Q: What does PBEsol on HSE06 geometries give for silicon substituting for aluminum paired with zirconium substituting for aluminum in α-aluminium oxide (charge +1, spin 1/2, about C1 symmetry, nucleus: O with 4 Al at 1.89 to 1.99 Å, 3.05 Å from the atom with the most spin) (remark: this charge is never the stable one)?
A: The ¹⁷O Fermi contact term is -15.2 MHz, the ¹⁷O anisotropic hfi parameter (A∥ − a)/2 is -1.26 MHz, the ¹⁷O quadrupolar coupling constant C_Q is 2.32 MHz and the Voronoi atomic spin population ρ is 0.015 electrons.

Q: What does DD-PBE0 on HSE06 geometries give for lithium substituting for gallium paired with interstitial hydrogen in monoclinic gallia (charge 0, spin 1/2, on the Ga site with 4 O at a mean 1.84 Å, about C1 symmetry, nucleus: O with 3 Ga at 1.85 to 2.00 Å, 2.5 Å from the atom with the most spin)?
A: The ¹⁷O Fermi contact term is -34.0 MHz, the ¹⁷O anisotropic hfi parameter (A∥ − a)/2 is -22.7 MHz, the ¹⁷O quadrupolar coupling constant C_Q is 3.43 MHz and the Voronoi atomic spin population ρ is 0.128 electrons.

Q: What does HSE06 give for yttrium substituting for hafnium paired with yttrium substituting for hafnium in hafnium dioxide (HfO2) (space group Pca21) (charge -1, spin 1/2, about C1 symmetry, nucleus: O with 2 Hf at 2.05 to 2.09 Å and 2 Y at 2.19 to 3.02 Å, 2.67 Å from the atom with the most spin) (remark: this charge is never the stable one; the electron may be partly the host's own)?
A: The ¹⁷O Fermi contact term is -9.08 MHz, the ¹⁷O anisotropic hfi parameter (A∥ − a)/2 is -9.19 MHz, the ¹⁷O quadrupolar coupling constant C_Q is 1.51 MHz, the η_Q is 0.49, the Voronoi atomic spin population ρ is 0.052 electrons and the s-projected spin magnetization within the atom's PAW sphere is 0.002 electrons.

Task: estimate the HSE06 result for aluminum substituting for silicon paired with boron substituting for silicon in hafnium(IV) silicate (HfSiO4) (space group I41/amd) (charge -1, spin 1/2, about Cs symmetry, nucleus: O with 1 B at 1.45 Å and 2 Hf at 2.13 to 2.25 Å, 2.5 Å from the atom with the most spin, mean of 2 alike).
Answer: ¹⁷O Fermi contact term -3.79 MHz, ¹⁷O anisotropic hfi parameter (A∥ − a)/2 -7.87 MHz, ¹⁷O quadrupolar coupling constant C_Q -4.07 MHz, η_Q 0.50, Voronoi atomic spin population ρ 0.043 electrons and s-projected spin magnetization within the atom's PAW sphere 0.001 electrons

Q: What does PBEsol on HSE06 geometries give for carbon substituting for oxygen paired with lanthanum substituting for zirconium in baddeleyite (zirconium oxide) (charge 0, spin 1/2, on the O site with 4 Zr at a mean 2.21 Å, about C1 symmetry, nucleus: O with 1 C at 1.39 Å and 3 Zr at 2.23 to 2.45 Å, 1.39 Å from the atom with the most spin)?
A: The ¹⁷O Fermi contact term is -9.66 MHz, the ¹⁷O anisotropic hfi parameter (A∥ − a)/2 is -32.5 MHz, the ¹⁷O quadrupolar coupling constant C_Q is -6.17 MHz and the Voronoi atomic spin population ρ is 0.194 electrons.

Task: estimate the r²SCAN on HSE06 geometries result for Ag on Zn's site next to Ga on Zn's site in wurtzite ZnO (space group P63mc) (charge +1, spin 1/2, about C1 symmetry, nucleus: O with 3 Zn at 1.97 to 1.99 Å and 1 Ag at 2.15 Å, 2.15 Å from the atom with the most spin) (remark: in a test radical the isotropic part was over 25% off the all-electron value).
Answer: ¹⁷O Fermi contact term -53.5 MHz and ¹⁷O anisotropic hfi parameter (A∥ − a)/2 -32.5 MHz

Task: estimate the PBEsol on HSE06 geometries result for tungsten substituting for indium paired with a zinc-on-gallium antisite defect in indium gallium zinc oxide (InGaZnO4) (space group P2/m) (Ga and Zn ordered in rows, charge 0, spin 1, on the In site with 6 O at a mean 2.19 Å, about Cs symmetry, nucleus: O with 1 Zn at 2.02 Å, 1 W at 2.03 Å and 2 In at 2.21 to 2.23 Å, 2.03 Å from the atom with the most spin, mean of 2 alike) (remark: sensitive to the k-mesh).
Answer: ¹⁷O Fermi contact term -7.21 MHz, ¹⁷O anisotropic hfi parameter (A∥ − a)/2 -2.09 MHz, ¹⁷O quadrupolar coupling constant C_Q 0.67 MHz and Voronoi atomic spin population ρ 0.048 electrons

Task: estimate the r²SCAN on HSE06 geometries result for boron substituting for silicon paired with zirconium substituting for silicon in quartz (silicon(IV) oxide) (space group P3221) (charge 0, spin 1/2, about C1 symmetry, nucleus: O with 1 B at 1.48 Å and 1 Zr at 2.06 Å, with the most spin) (remark: in a test radical the isotropic part was over 25% off the all-electron value).
Answer: ¹⁷O Fermi contact term -82.3 MHz and ¹⁷O anisotropic hfi parameter (A∥ − a)/2 -90.9 MHz

Q: What does DD-PBE0 on HSE06 geometries give for molybdenum substituting for germanium in rutile germanium oxide (charge +1, spin 1/2, about D2h symmetry, nucleus: O with 2 Ge at 1.89 to 1.94 Å and 1 Mo at 1.94 Å, 1.94 Å from the atom with the most spin, mean of 4 alike)?
A: The ¹⁷O Fermi contact term is 4.97 MHz, the ¹⁷O anisotropic hfi parameter (A∥ − a)/2 is -3.45 MHz, the ¹⁷O quadrupolar coupling constant C_Q is 3.77 MHz and the Voronoi atomic spin population ρ is 0.023 electrons.

Q: What does r²SCAN on HSE06 geometries give for Y on La's site next to Y on La's site in hexagonal La2O3 (space group P-3m1) (charge +1, spin 1/2, about Cs symmetry, nucleus: O with 2 Y at 2.28 Å, 1 O at 2.36 Å and 2 La at 2.50 to 2.74 Å, 2.36 Å from the atom with the most spin) (remark: in a test radical the isotropic part was over 25% off the all-electron value)?
A: The ¹⁷O Fermi contact term is -70.1 MHz and the ¹⁷O anisotropic hfi parameter (A∥ − a)/2 is -59.5 MHz.

Q: What does HSE06 give for antimony substituting for tin paired with zinc substituting for tin in cassiterite (tin(IV) oxide) (charge +1, spin 1, about C1 symmetry, nucleus: O with 2 Sn at 2.14 to 2.16 Å and 1 Zn at 2.29 Å, with the most spin)?
A: The ¹⁷O Fermi contact term is -25.2 MHz, the ¹⁷O anisotropic hfi parameter (A∥ − a)/2 is -67.1 MHz, the ¹⁷O quadrupolar coupling constant C_Q is -14.2 MHz, the η_Q is 0.36, the Voronoi atomic spin population ρ is 0.928 electrons and the s-projected spin magnetization within the atom's PAW sphere is 0.013 electrons.

Q: What does HSE06 give for carbon substituting for oxygen paired with fluorine substituting for oxygen in bixbyite indium sesquioxide (space group Ia-3) (charge 0, spin 1/2, about C1 symmetry, nucleus: O with 4 In at 2.13 to 2.22 Å, 3.42 Å from the atom with the most spin) (remark: this charge is never the stable one)?
A: The ¹⁷O Fermi contact term is -10.7 MHz, the ¹⁷O anisotropic hfi parameter (A∥ − a)/2 is -4.94 MHz, the ¹⁷O quadrupolar coupling constant C_Q is 1.39 MHz, the η_Q is 0.40, the Voronoi atomic spin population ρ is 0.029 electrons and the s-projected spin magnetization within the atom's PAW sphere is 0.001 electrons.

Q: What does r²SCAN on HSE06 geometries give for F on O's site next to a vacancy of Y in cubic Y2O3 (space group Ia-3) (charge -1, spin 1/2, on the Y site with 6 O at a mean 2.28 Å, about C1 symmetry, nucleus: O with 3 Y at 2.28 to 2.40 Å, with the most spin) (remark: this charge is never the stable one; in a test radical the isotropic part was over 25% off the all-electron value)?
A: The ¹⁷O Fermi contact term is -85.2 MHz and the ¹⁷O anisotropic hfi parameter (A∥ − a)/2 is -114 MHz.

Task: estimate the DD-PBE0 on HSE06 geometries result for Co on Ti's site in anatase TiO2 (space group I41/amd) (charge +1, spin 1, about Cs symmetry, nucleus: O with 3 Ti at 1.92 to 1.99 Å, 4.22 Å from the atom with the most spin, mean of 2 alike) (remark: a lower, rearranged state exists).
Answer: ¹⁷O Fermi contact term -2.84 MHz, ¹⁷O anisotropic hfi parameter (A∥ − a)/2 -2.61 MHz, ¹⁷O quadrupolar coupling constant C_Q -1.11 MHz and Voronoi atomic spin population ρ 0.029 electrons

Q: What does HSE06 give for boron substituting for magnesium paired with gallium substituting for magnesium in periclase (magnesium monoxide) (charge +1, spin 1/2, about Cs symmetry, nucleus: O with 1 Ga at 1.96 Å and 4 Mg at 1.99 to 2.12 Å, 2.76 Å from the atom with the most spin, mean of 2 alike) (remark: this charge is never the stable one)?
A: The ¹⁷O Fermi contact term is -46.5 MHz, the ¹⁷O anisotropic hfi parameter (A∥ − a)/2 is -4.56 MHz, the ¹⁷O quadrupolar coupling constant C_Q is -3.78 MHz, the η_Q is 0.66, the Voronoi atomic spin population ρ is 0.042 electrons and the s-projected spin magnetization within the atom's PAW sphere is 0.005 electrons.

Q: What does PBEsol on HSE06 geometries give for tungsten substituting for hafnium paired with interstitial hydrogen in hafnium zirconate (HfZrO4) (space group Pc) (polar orthorhombic phase, Hf and Zr in alternate (001) planes, charge -1, spin 1, about C1 symmetry, nucleus: O with 1 Hf at 2.03 Å and 2 Zr at 2.03 to 2.13 Å, 2.93 Å from the atom with the most spin)?
A: The ¹⁷O Fermi contact term is -6.15 MHz, the ¹⁷O anisotropic hfi parameter (A∥ − a)/2 is -0.70 MHz, the ¹⁷O quadrupolar coupling constant C_Q is 0.86 MHz and the Voronoi atomic spin population ρ is 0.017 electrons.

Q: What does PBEsol on HSE06 geometries give for P on Si's site next to a vacancy of Si in ZrSiO4 (space group I41/amd) (charge 0, spin 1/2, about Cs symmetry, nucleus: O with 1 O at 1.30 Å and 2 Zr at 2.15 to 2.85 Å, with the most spin, mean of 2 alike)?
A: The ¹⁷O Fermi contact term is -17.2 MHz, the ¹⁷O anisotropic hfi parameter (A∥ − a)/2 is -80.9 MHz, the ¹⁷O quadrupolar coupling constant C_Q is -13.1 MHz and the Voronoi atomic spin population ρ is 0.483 electrons.